First-principles data

At the HSE06 level, vanadium (V, which isn't a vacancy) on Si's site next to interstitial C in 4H-SiC in P63mc (4H polytype, charge +2, spin 1/2, on the quasi-cubic site of Si, about Cs symmetry) shows a total carbon spin population of 0.42 electrons, a total silicon spin population of 0.15 electrons and a total vanadium spin population of 0.43 electrons.